DFT results

At the GGA-PBEsol level, Sc2InN3 [I4/mmm] (+1.5% biaxial strain in the (001) plane) shows an a of 3.250 angstrom, a unit-cell parameter c of 13.54 angstrom, a density of 5.731 g/cm³, a nearest-neighbor distance averaged over all atoms of 2.213 angstrom, a shortest bond length from N to its first coordination sphere of 2.178 angstrom and a longest N–neighbour distance in the first coordination sphere of 2.321 angstrom.